{"compound": "MoGeSi", "space_group": "I4mm", "system": "-1.5% (001) biaxial strain", "method": "PET-OMAD-S (machine-learned potential)", "E_strain [meV per atom]": 8.359, "average in-plane stress (tensile positive) [GPa]": -6.498}